Computed values

| Crystal | Symmetry | Method | Result |
|---|---|---|---|
| RbPbYO3 | P21/m, no. 11 | r²SCAN+rVV10 | minimum Pb–O interatomic distance 2.23 angstrom; minimum Y–O interatomic distance 2.28 angstrom; minimum Rb–O interatomic distance 2.86 angstrom |
| Nb5Se2S2 | C2/m, no. 12 | r²SCAN | minimum Nb–S interatomic distance 2.48 angstrom; minimum Nb–Se interatomic distance 2.63 angstrom |
| K3HS2O8 | C2/c | r²SCAN | minimum H–O interatomic distance 1.21 angstrom; minimum S–O interatomic distance 1.46 angstrom; minimum K–O interatomic distance 2.70 angstrom |
| YRhH3 | Cmcm, no. 63 | r²SCAN | minimum Rh–H interatomic distance 1.66 angstrom; minimum Y–H interatomic distance 2.31 angstrom |
| Co2Al5 | P63/mmc, no. 194 | r²SCAN | minimum Co–Al interatomic distance 2.32 angstrom |
| Pd8BiSe2 | P-1, no. 2 | r²SCAN | minimum Pd–Se interatomic distance 2.44 angstrom; minimum Pd–Bi interatomic distance 2.74 angstrom |
| Sc6Pt5In | Cmmm, no. 65 | r²SCAN | minimum Sc–Pt interatomic distance 2.74 angstrom; minimum Sc–In interatomic distance 2.94 angstrom |
| Pr5Bi3 | P63/mcm, no. 193 | r²SCAN+rVV10 | minimum Pr–Bi interatomic distance 3.23 angstrom; distance between nearest praseodymium atoms 3.30 angstrom |
| NaVP2Se6 | C2, no. 5 | r²SCAN+rVV10 | minimum P–Se interatomic distance 2.20 angstrom; minimum V–Se interatomic distance 2.51 angstrom; minimum Na–Se interatomic distance 2.93 angstrom |
| Ta2VSi6 | C222, no. 21 | r²SCAN | distance between nearest silicon atoms 2.49 angstrom; minimum V–Si interatomic distance 2.51 angstrom; minimum Ta–Si interatomic distance 2.59 angstrom |
| LiSrRu2O8 | C2/m, no. 12 | r²SCAN | minimum Ru–O interatomic distance 1.71 angstrom; minimum Li–O interatomic distance 2.02 angstrom; minimum Sr–O interatomic distance 2.53 angstrom |
| Fe2Pd4Cu3 | C2/m, no. 12 | r²SCAN | minimum Fe–Cu interatomic distance 2.58 angstrom; minimum Fe–Pd interatomic distance 2.58 angstrom; minimum Pd–Cu interatomic distance 2.58 angstrom |
| AgGa2Al2 | R-3m | r²SCAN | minimum Ag–Al interatomic distance 2.84 angstrom; minimum Ga–Al interatomic distance 2.85 angstrom |
| Hf2Co2Al | Immm, no. 71 | r²SCAN | distance between nearest cobalt atoms 2.39 angstrom; minimum Co–Al interatomic distance 2.44 angstrom; minimum Hf–Co interatomic distance 2.62 angstrom |
| Y4CoAl | F-43m, no. 216 | r²SCAN | minimum Y–Co interatomic distance 2.75 angstrom; distance between nearest aluminum atoms 2.91 angstrom; minimum Y–Al interatomic distance 3.28 angstrom |
| La3Pd2Ga3 | P-62m, no. 189 | r²SCAN | distance between nearest gallium atoms 2.89 angstrom; minimum Pd–Ga interatomic distance 2.93 angstrom; minimum La–Pd interatomic distance 3.04 angstrom |
| BiScO3 (bismuth scandium oxide) | P21/c, no. 14 | r²SCAN | minimum Sc–O interatomic distance 2.05 angstrom; minimum Bi–O interatomic distance 2.14 angstrom |
| TcOCl4 | P21/c | r²SCAN+rVV10 | minimum Tc–O interatomic distance 1.63 angstrom; minimum Tc–Cl interatomic distance 2.26 angstrom |
| ZnTiMo(PO4)3 | R3c, no. 161 | r²SCAN+U | minimum P–O interatomic distance 1.49 angstrom; minimum Ti–O interatomic distance 1.89 angstrom; minimum Mo–O interatomic distance 2.04 angstrom; minimum Zn–O interatomic distance 2.13 angstrom |
| SrMgZn2F8 | Cmmm, no. 65 | r²SCAN | minimum Mg–F interatomic distance 1.97 angstrom; minimum Zn–F interatomic distance 1.97 angstrom; minimum Sr–F interatomic distance 2.33 angstrom |
| Cs3Pm2SmTe6 | C2/m, no. 12 | r²SCAN+rVV10 | minimum Sm–Te interatomic distance 3.16 angstrom; minimum Pm–Te interatomic distance 3.17 angstrom; minimum Cs–Te interatomic distance 3.78 angstrom |
| Ag3TeSe2 | C2/m, no. 12 | r²SCAN+rVV10 | minimum Ag–Se interatomic distance 2.56 angstrom; minimum Te–Se interatomic distance 2.62 angstrom |
| Sr2AgRhO6 | P21/c, no. 14 | r²SCAN | minimum Rh–O interatomic distance 1.94 angstrom; minimum Ag–O interatomic distance 2.18 angstrom; minimum Sr–O interatomic distance 2.47 angstrom |
| Al2CrS4 | Fd-3m, no. 227 | r²SCAN | minimum Cr–S interatomic distance 2.36 angstrom; minimum Al–S interatomic distance 2.42 angstrom |
| Rb3LuV2O8 | P-3m1 | r²SCAN | minimum V–O interatomic distance 1.65 angstrom; minimum Lu–O interatomic distance 2.21 angstrom; minimum Rb–O interatomic distance 2.73 angstrom |
| Ba2ReH7 | Fmm2, no. 42 | r²SCAN | minimum Re–H interatomic distance 1.69 angstrom; minimum Ba–H interatomic distance 2.52 angstrom |
| Cu3Ge | Imm2 | r²SCAN | distance between nearest copper atoms 2.54 angstrom; minimum Cu–Ge interatomic distance 2.54 angstrom |
| Ti5Co4Pd | P4/mmm, no. 123 | r²SCAN | minimum Ti–Co interatomic distance 2.59 angstrom; minimum Ti–Pd interatomic distance 2.74 angstrom |
| KPu2SnCl8 | P2/m, no. 10 | r²SCAN+U | minimum Pu–Cl interatomic distance 2.78 angstrom; minimum Sn–Cl interatomic distance 2.82 angstrom; minimum K–Cl interatomic distance 3.06 angstrom |
| Zr3PtCu2Al3 | P-62m | r²SCAN | minimum Cu–Al interatomic distance 2.52 angstrom; minimum Pt–Al interatomic distance 2.61 angstrom; minimum Zr–Pt interatomic distance 2.78 angstrom |
| Ni3Pt2Ga2 | C2/m, no. 12 | r²SCAN | distance between nearest nickel atoms 2.44 angstrom; minimum Ni–Ga interatomic distance 2.50 angstrom; minimum Pt–Ga interatomic distance 2.51 angstrom |
| TaCuAu2 | P4/mmm, no. 123 | r²SCAN | minimum Cu–Au interatomic distance 2.69 angstrom; minimum Ta–Au interatomic distance 2.87 angstrom |